Calculations on Co2Al3RuCu2 (space group I4mm) with DFT (LDA) (remark: doubtful: it includes the strain energy of another functional's geometry) yield a mixing energy relative to CoRu₂Cu and CoAl₂Cu in the P4/mmm structure of 36.69 meV per atom.